When Mo4TiSTe9 in Cm is calculated with DFT (LDA), the density of electronic states g(E) within roughly 0.4 eV on either side of the Fermi level is 0.395 states/eV per atom.